Computed values

MACE-MPA-0 (machine-learned potential) predicts that SrMnCoAs2 in I-4m2 (-0.8% biaxial strain in the (001) plane) has an energy relative to the unstrained structure of 0.602 meV atom⁻¹ and a mean in-plane stress (negative in compression) of -0.622 GPa.